First-principles data

## a-InGaZnO4 (cooling rate 3 K/ps), O atom (bonded to 1 In and 2 Ga; 3.16 Å from the defect) at an O vacancy (charge +2; the missing O was bonded to 1 In, 1 Ga and 1 Zn; nearest metals Ga at 2.2 Å, In at 2.3 Å, Zn at 2.3 Å, Zn at 2.7 Å and Zn at 3.2 Å)
r2SCAN results
remark: such values missed their lab check; a learned potential made the glass
nuclear quadrupole coupling constant C_Q of ¹⁷O: 4.93 MHz
asymmetry parameter η of the electric field gradient tensor: 0.57